DFT results

With r²SCAN, we obtain for La2PdAu (P21/m) a formation energy from the elements of -0.87 eV/atom.
Calculations on a (011) slab of Ca$_{2}$NdMg$_{4}$Ge$_{4}$ (Immm) with r²SCAN yield a workfunction of 2.34 eV.